amorphous phase of In-Ga-Zn-O with 2:1:1 cation stoichiometry, O atom (bonded to 3 In at 2.12 to 2.20 Å), sample 8, generated by quenching, no defect introduced / r²SCAN with semicore states (remark: such values missed their lab check; a learned potential made the glass) / NQCC C_Q for ¹⁷O 4.81 MHz
α-cristobalite SiO2(101) in reconstructed form, with surface NH2, after F substitution of 2.5 NH2 per nm², reaction NH2(surface) + 1/2 F2(g) → F(surface) + 1/2 N2(g) + H2(g), cell area 1.63 nm² / rev-vdW-DF2//r²SCAN+rVV10 (remark: not checked against measurements; the surface is metastable, as it has a lower form) / average ΔE of reaction over the coverage range from zero to the present coverage -2.63 eV
amorphous oxide of In and Zn in the atomic ratio 1:1, Zn atom (bonded to 3 O; to 4 O without the defect; 2.45 Å from the defect) at interstitial H (charge +1; as a hydroxyl; nearest metals Zn at 2.5 Å, In at 2.6 Å, In at 2.6 Å, In at 2.7 Å and In at 3.1 Å) / r²SCAN (remark: not checked against measurements; a learned potential made the glass; includes a lasting rearrangement of the glass; without the cell's charged background, about 0.2 eV higher per unit of positive charge; with the core hole its sign may differ) / initial-state Zn 1s core-level binding energy shift relative to the Zn average in the defect-free film 0.56 eV / initial-state Zn 1s core-level binding energy shift relative to the same atom in the defect-free structure 0.36 eV
an O vacancy with added N near the interface of amorphous La2O3 on amorphous HfO2, 0.5 Å into the amorphous HfO2 from interface 1 / HSE06 (remark: one site in one model) / total spin moment in charge state +5 0.00 Bohr magnetons / shortest bond distance from the N atom, to a neighbouring O, charge state +5 1.365 Å / intrinsic atomic orbital charge, N atom, q = +5 0.32 e
β-silicon nitride (P6_3/m, #176), Al_Si-B_Si pair, charge -1, spin 1/2, about Cs symmetry, nucleus: Al with 4 N at 1.82 to 1.90 Å, part of the defect, 1.9 Å from the atom with the most spin / r²SCAN on HSE06 geometries (remark: the isotropic part lacks core polarization) / ²⁷Al isotropic hyperfine coupling constant -25.8 MHz / ²⁷Al dipolar hyperfine coupling b (A∥ = a_iso + 2b) -0.26 MHz
added Zn atom in a-La2Si2O7, charge state +1, averaged over the lowest-energy site in each cell / r²SCAN (remark: a learned potential made the glass; charge or spin leaves the guest in some cells) / Bader charge of Zn 1.05 e / spin moment of the whole cell (N↑ − N↓) 1 Bohr magnetons
amorphous oxide of In and Ga in the atomic ratio 2:1, In atom (with a share of the trapped electrons; neighbours O at 2.24, 2.24, 2.27, 2.35 and 2.36 Å; nearest metal In at 2.97 Å; 2.15 Å from the defect) at an O vacancy (charge 0; the missing O was bonded to 4 In; nearest metals In at 1.6 Å, In at 2.2 Å, In at 2.2 Å, In at 2.6 Å and In at 3.6 Å) / r²SCAN (remark: such values missed their lab check, which had only other elements; a learned potential made the glass; the sign means little, as η is near 1) / ¹¹⁵In C_Q 25 MHz / quadrupolar asymmetry 0.98
lanthanum-doped HfO2 in the polar Pca2_1 phase, La on 6.25% of cation sites with compensating V_O on 1.56% of O sites, film constrained in plane to the (111) net of the polar phase, biaxially strained by +3%, own lowest-energy orientation, alloy modeled by one Hf30La2O63 SQS / r²SCAN+rVV10 (remark: not checked against measurements) / relative energy with respect to the ferroelectric Pca2_1 film 0.0 meV per formula unit
amorphous oxide of Ga and Zn in the atomic ratio 2:1, O atom (bonded to 3 Ga; 2.84 Å from the defect) at an O vacancy (charge +2; the missing O was bonded to 2 Ga and 1 Zn; nearest metals Zn at 1.9 Å, Ga at 2.5 Å, Ga at 2.8 Å, Ga at 2.8 Å and Ga at 3.2 Å) / r²SCAN (remark: not checked against measurements; a learned potential made the glass; without the cell's charged background, about 0.2 eV higher per unit of positive charge; with the core hole its sign may differ) / initial-state O 1s core-level binding energy shift relative to the O average in the defect-free film 0.65 eV / initial-state O 1s core-level binding energy shift relative to the same atom in the defect-free structure 0.11 eV
Si(111), with one Cl on each top Si atom, etch step (*Si)3SiCl + Cl(g) → (*Si)2SiCl2 + *Si• (Cl• breaking the Si-Si back bond), 1.15 nm² cell / RPBE//r²SCAN+rVV10 (remark: r2SCAN+rVV10 missed its lab check on barriers; its electronic state is in doubt; semilocal DFT tends to lower or remove radicals' barriers; the etchant has already bound at the start; the saddle may be that of another motion) / activation energy Ea, referenced to the adsorbed state 0.53 eV
the reaction Si3H8* → SiH3SiH2* + SiH3* on Si-terminated tetragonal MoSi2(112) precovered with 4.0 N(CH3)2 per nm², 1.24 nm² cell / harmonic transition-state theory on r²SCAN+rVV10//rev-vdW-DF2 (remark: the same calculation in rev-vdW-DF2 missed its lab check on clean surfaces' barriers; an adsorbed state may be short-lived; only an estimate, as no saddle converged) / 300 °C reverse rate constant per site at unit coverages, log10(k/s⁻¹) -5.1
neutral Si–N hydrolysis of Si(NH2)3-NH2 (Si3N4 cluster model) in water, A-type (associative) path, +1 explicit H2O, neat water / ωB97M-V/C-PCM//B3LYP-D4 (remark: this method missed its lab check) / Gibbs free energy of association of the separated reactants into the reactant complex at 25 °C 17.6 kJ/mol / Gibbs free energy of the first transition state (Si-O bond formation and 2 H transfers) relative to the separated reactants at 25 °C 95.3 kJ/mol / ΔG(INT) vs. separated reactants (adduct, 25 °C) 9.2 kJ/mol / ΔGPC relative to isolated reactants (T = 25 °C) -36.7 kJ/mol
Al(CH3)3I* dissociation into Al(CH3)2I* and CH3* on Mo(111) / harmonic transition-state theory on r²SCAN+rVV10//rev-vdW-DF2 (remark: the same calculation in rev-vdW-DF2 missed its lab check on barriers; only an estimate, as no saddle converged; further bonds break past the saddle) / base-10 logarithm of the forward reaction rate constant in s⁻¹ at 200 °C 12.3 / base-10 logarithm of the forward reaction rate constant in s⁻¹ at 300 °C 12.3 / base-10 logarithm of the forward reaction rate constant in s⁻¹ at 400 °C 12.3 / 300 °C reverse rate constant per site at unit coverages, log10(k/s⁻¹) -3.2
a free-standing (011) film of 8 cation layers cut from polar orthorhombic (Pca21) ZrO2, polar axis c, with 3 HCl taken up on each face per 38 Å² cell / one-shot HSE06 on r²SCAN+rVV10 orbitals and geometries (remark: not checked against measurements; includes the effect of the field from its faces' net charge; the bare film is only metastable; it may have no barrier to the lower form; only metastable) / ΔE_ads per HCl vs. the bare slab (exothermic if negative) -1.252 eV
reaction Ni(tmeda)Cl2(g) + 3 SiH4(g) → NiSi2(s) + tmeda(g) + SiCl2(g) + 6 H2(g), tmeda: tetramethylethylenediamine / optB88-vdW//rev-vdW-DF2 (remark: this method missed its lab check, putting depositions too far uphill) / ΔE_elec of reaction -0.53 eV / free energy change of the reaction at 200 °C, 1 bar of each gas -3.24 eV / free energy change of the reaction at 300 °C, 1 bar of each gas -3.74 eV / free energy change of the reaction at 400 °C, 1 bar of each gas -4.25 eV
noncentrosymmetric orthorhombic Pca2₁ polymorph of Hf0.5Zr0.5O2, ε = -3% (biaxial), (101) film, Hf16Zr16O64 SQS supercell, uniform P reversal along the tetragonal-mediated path / r²SCAN+rVV10 (remark: not checked against measurements) / energy barrier to polarisation reversal, ΔEb 47.8 meV per formula unit / spontaneous polarisation along c, taken as half the switched charge 60.2 μC/cm2 / out-of-plane spontaneous polarization 44.6 μC/cm2
CuAu-type In0.5Ga0.5As, Ti_Ga, μ_tot(q = +1) = 0 μB, μ_tot(q = 0) = 1 μB / HSE06 (remark: such values missed their lab check) / luminescence band width at 0 K for capture of an electron by the defect with charge +1 0.14 eV
an O vacancy holding one H in amorphous In-Hf oxide (In:Hf = 5:1), mean over sites / HSE06 (relaxed in HSE06) (remark: a learned potential made the glass; not checked against measurements) / energy of reaction per H for incorporation of H from H2 gas into the vacancy, q = 0 before and +1 after filling, EF at CBM (negative = exothermic) -0.21 eV
monoclinic hafnium oxide (P2_1/c, #14), W_Hf-V_O pair, charge +2, spin 1, on the O site with 3 Hf at a mean 2.08 Å, about C1 symmetry, nucleus: Hf with 7 O at 2.04 to 2.35 Å, 3.48 Å from the atom with the most spin / PBEsol on HSE06 geometries / spin-up minus spin-down electron count in the atom's Voronoi cell 0.008 electrons
loss of one F atom from adsorbed IrF6 to the Ir(211) surface, leaving IrF5* and F*, at a CO precoverage of 7.3 per nm², A = 1.09 nm² / RPBE//rev-vdW-DF2 (remark: the layer has a lower arrangement that the search missed; the barrier may be too high, as the path starts above the reactants' lowest state; the layer rearranges into a higher form than its reference, and a lower one may exist; it binds differently on the clean surface) / difference in gas-referenced transition-state energy between the covered and clean surfaces (covered − clean) 1.88 eV
elementary step Si3H8(ads) + F(ads) → SiH3SiH2SiH2(ads) + HF(ads) on Si-terminated Mo3Si(110) at a precoverage of 14.8 F nm⁻², A = 1.35 nm² / optB88-vdW//rev-vdW-DF2 (remark: the same calculation in rev-vdW-DF2 missed its lab check on clean surfaces' barriers; the surface itself rearranges; the layer rearranges into a lower form than its reference; it may split as it lands; the layer has a lower arrangement that the search missed; the barrier may be too high, as the path starts above the reactants' lowest state; the layer rearranges into a higher form than its reference, and a lower one may exist; may include a further rebuilding of the surface) / energy barrier measured from the isolated adsorbed reactants 2.71 eV
ordered In0.5Al0.5P (P-4m2, #115), O_i / r²SCAN / shortest O–P bond length, q = 0 1.61 Å / shortest O–Al bond length, q = -2 1.83 Å
V_O + N near the interface of a-HfO2 on a-SiO2 (model 2), 0.3 Å deep in a-HfO2, measured from interface 1 / HSE06 (remark: one site in one model; this method missed its lab check) / Fermi contact coupling of 14N at the atom carrying the most spin, charge state +2 26.6 MHz
bare Cu2O(111), reaction WF6 → WF5* + F* (dissociative adsorption), simulation cell of area 1.24 nm² / HSE06-D3(BJ)//r²SCAN+rVV10 (remark: other bonds change too) / computed thin-slab Eg at the TS including surface states 1.50 eV / computed band gap of the thin slab with adsorbed products (surface states included) 1.17 eV
Si2Cl6 adsorbed on Co/Si-terminated CoSi(100) precovered with 13.7 Si per nm², 1.17 nm² cell / rev-vdW-DF2 (remark: this method missed its lab check on clean surfaces) / adsorption energy E_ads (negative = bound) -0.61 eV
CH3 adsorbed on Al/Ir-terminated IrAl(110) precovered with 2.9 PF3 per nm², 1.02 nm² cell / optB88-vdW//rev-vdW-DF2 (remark: the same calculation in rev-vdW-DF2 missed its lab check on clean surfaces) / adsorption energy E_ads (negative = bound) -2.02 eV / weakening of adsorption relative to the clean surface (positive if weaker) -0.03 eV
PH3* → PH2* + H* step on the (001) face of Al/Cu-terminated η2-CuAl, indexed with b < c < a / optB88-vdW//rev-vdW-DF2 (remark: not checked against measurements) / reaction energy relative to isolated adsorbed species, without coadsorbate interactions -0.86 eV
polar orthorhombic (Pca21) Hf0.5Zr0.5O2 with Al on 9.38% of the cation sites and V on 9.38% of the cation sites, stress-free, one quasi-random Hf13Zr13Al3V3O64 cell, single domain, axis 1 the long one and 3 along the polarization as counted from fluorite / PBEsol (remark: not checked against measurements) / piezoelectric strain constant d31 -7.4 pm/V / piezoelectric strain constant d32 -1.6 pm/V / piezoelectric strain constant d15 -10.8 pm/V / piezoelectric strain constant d24 8.1 pm/V
reaction Rh(CH2CHCHCH2)(Cp)* + O* → Rh(Cp)* + CH2CHCHCH2O* on Rh(211) precovered with 7.9 O per nm², A = 1.78 nm² / optB88-vdW//rev-vdW-DF2 (remark: the same calculation in rev-vdW-DF2 missed its lab check on clean surfaces' barriers; the layer rearranges into a higher form than its reference, and a lower one may exist) / energy barrier measured from the isolated adsorbed reactants 2.10 eV
HfZrO4 (Pc), La on Zr's site next to Ti on Hf's site, polar orthorhombic phase, Hf and Zr in alternate (001) planes, charge 0, spin 1/2, about C1 symmetry, nucleus: O with 2 Zr at 2.04 to 2.17 Å and 1 Hf at 2.13 Å, 2.71 Å from the atom with the most spin / HSE06 (remark: a lower, rearranged state exists) / ¹⁷O HFC principal value Aii (lowest in magnitude) 1.06 MHz / ¹⁷O principal hyperfine coupling constant (middle by magnitude) 1.14 MHz / ¹⁷O principal hyperfine coupling constant (largest in magnitude) -8.92 MHz / core-polarisation term of the isotropic ¹⁷O HFCC 2.63 MHz
non-crystalline InGaZnO4 with OH, rearranged, then with 0.9 bromine per nm² replacing OH, recoil ejection of Br from the surface, topmost Br, bonded to 1 surface In atom, initial velocity along the outward normal, 1.16 nm² supercell, T = 0 K / PBEsol on r²SCAN geometries (remark: not checked against measurements; a learned potential made the glass) / ΔE for removal of neutral Br to infinity (all atoms frozen) 3.74 eV
bare (110)-oriented tantalum surface, ordered monolayer of the sulfonic acid C12H26O3S (R-SO3H → RSO3* + ½ H2, R = dodecyl) / optB88-vdW on rev-vdW-DF2 geometries (remark: not checked against measurements; a small difference, which magnifies errors) / reaction energy ΔEr per molecule inserted into the monolayer (from 3.72 to 4.35 molecules/nm², negative if downhill) -3.3 eV / reaction energy ΔEr per molecule inserted into the monolayer (from 4.35 to 5.21 molecules/nm², negative if downhill) -3.8 eV